Simulation summary

With r2SCAN ΔSCF, we obtain for the metal atom (of those within 4 Å) whose 1s level changes most at an O vacancy (charge +2) in amorphous phase of In-Ga-Zn-O with 1:2:1 cation stoichiometry (remark: not checked against measurements; a learned potential made the glass; some sites aren't minima in HSE06; some sites include a lasting rearrangement of the glass) a Ga 2p binding energy shift scatter (1σ, 16 sites where the selected atom is Ga) of 0.31 eV and an In 3d binding energy shift scatter (1σ, 6 sites where the selected atom is In) of 0.49 eV.